crystal; space group; method; density of states within about 0.2 eV of the Fermi level [states/eV per atom]
Hf2OCl5; I4/mmm; mBEEF; 0.329